crystal & case & method & remark & result \\
\hline
gas-phase dissociation GaCl2(OPh)⁺ → GaCl2 + OPh⁺ & - & ωB97M-V//ωB97X-D3(BJ) & not checked against measurements & 0 K dissociation energy 3.28 eV \\
Si-substituted anatase TiO$_{2}$ (3 Si on Ti sites per 8 formula units) & stress-free P2 structure, one SQS configuration, indexed on the ideal anatase cell with a ≤ b, 0 K single-domain value at constant strain & LDA & the same calculation in r2SCAN+rVV10 missed its lab check & differential permittivity along b averaged over fields from −1 to +1 MV/cm 25.1; change in b-axis polarization from 0 to 1 MV/cm, for the stiffer sign of the field 2.13 μC/cm²; dielectric energy density at 1 MV/cm applied in the less easily polarised sense of the b axis 1.06 J/cm³; electric-field-induced polarisation under 1 MV/cm in the more polarisable sense of the b axis 2.14 μC/cm²; stored energy density at 1 MV/cm along the b axis for the softer field polarity 1.06 J/cm³ \\
methylated silica glass (SiCOH) with equal numbers of methyl groups and Si atoms (simulation cell Si$_{22}$C$_{22}$O$_{33}$H$_{66}$) & one He atom, bottleneck in one amorphous cell, ringed by 14 Si and 14 O atoms, centred 1.59 Å from the closest atom of the unperturbed matrix, shortest contact d(He–H) = 2.17 Å, at the TS & r2SCAN+rVV10 & the glass is a bond-switching model & rigid-host harmonic ω$_{max}$ of the guest 350 cm-1; 2nd highest harmonic frequency from the guest-only partial Hessian 170 cm-1 \\
bare monoclinic HfO2(-111) & ligand transfer O* + TiF4 → O-TiF3* + F*, which hands F to a top Hf atom (originally bonded to 6 O), 1.31 nm² cell & transition-state theory on ωB97M-V//r2SCAN+rVV10 & not checked against measurements; a higher saddle may lie on the way; the barrier may be largely the molecule's release from another site & log10 of the surface reaction rate constant in s⁻¹ at 150 °C, from the adsorbed state 9.8; log10 of the surface reaction rate constant in s⁻¹ at 250 °C, from the adsorbed state 10.6; log10 of the surface reaction rate constant in s⁻¹ at 350 °C, from the adsorbed state 11.1 \\
a free-standing (110) film of 6 cation layers cut from tetragonal (P42/nmc) Hf0.5Zr0.5O2 & indexed on a 3.6 × 3.6 × 5.2 Å cell, Hf and Zr in alternate planes, bare & HSE06 on r2SCAN+rVV10 geometries & not checked against measurements & E(parent bulk) − E(monoclinic P21/c bulk) 124.8 meV per cation \\
the reaction 3 RhCp(CO)2(g) + 4/3 Si3H8(g) → Rh3Si4(s) + 3 CpH(g) + 6 CO(g) + 23/6 H2(g) & - & ωB97M(2) with measured sublimation enthalpies and rev-vdW-DF2's formation energy of the solid & the same calculation in ωB97M-V missed its lab check & reaction enthalpy ΔH at T = 298 K -2.99 eV \\
β-Si$_{3}$N$_{4}$(0001) surface with 6.0 NH$_{2}$ and 6.0 NH groups per nm² & C atom (in C8H8O2Ru; bonded to 2 H and 2 C; one of 2 alike) of the adsorbed product of the step Ru(chd)(CO)3 → Ru(chd)(CO)2* + CO (chd = 1,3-cyclohexadiene), surface coverage 0.67 nm⁻² & r2SCAN+rVV10 & the product may have lower forms & d$_{min}$(C–H) 1.09 Å; length of the longest carbon–hydrogen bond 1.10 Å; minimum C–C bond length 1.51 Å; longest C–C bond length 1.54 Å; height above the topmost non-hydrogen atom of the adsorbate-free surface 2.3 Å \\
Sc-doped wurtzite GaN with Sc on 8.33% of cation sites & (0001) film, +1% biaxial strain, one Ga$_{44}$Sc$_{4}$N$_{48}$ SQS, single-domain & r²SCAN & the same calculation in r2SCAN+rVV10 missed its lab check & out-of-plane d$_{33}$,f of a substrate-clamped film 3.32 pm/V \\